Formula  Space group  System  Functional  Remark  Activation energy for net-transport (non-tracer) diffusion of Ru in the basal plane at 300 °C [eV]  log10[D_Ru (cm² s⁻¹)] for net mass transport, not tracer diffusion, at 100 °C, ⊥ c  log10[D_Ru (cm² s⁻¹)] for net mass transport, not tracer diffusion, at 300 °C, ⊥ c  log10[D_Ru (cm² s⁻¹)] for net mass transport, not tracer diffusion, at 400 °C, ⊥ c
Ru₂Al₃  I4/mmm  no deviation from stoichiometry  RPBE + transition-state theory with r²SCAN vibrations  the same calculation in r2SCAN missed its lab check on diffusion in compounds; uses lower magnetic states in which it wasn't relaxed; a lower path may exist  4.20  -57.4  -37.6  -32.1